Within r²SCAN, Th3NiPt2 [Cmcm] is found to have a shear modulus of 25 GPa and a Young's modulus of 70 GPa.

Within r²SCAN, Zr [#63] is found to have a net moment of 0.00 μB per atom.